Calculated properties

r2SCAN+rVV10 run on orthorhombic CsAuAmSe3 in Cmcm finished: mean Bader charge (Cs) = 0.80 e, mean Bader charge (Au) = -0.12 e, mean Bader charge (Am) = 1.64 e, mean Bader charge (Se) = -0.77 e
r2SCAN+rVV10 run on monoclinic K2Y2UTe6 in C2/m finished: mean Bader charge (K) = 0.80 e, mean Bader charge (Y) = 1.87 e, mean Bader charge (U) = 1.81 e, mean Bader charge (Te) = -1.19 e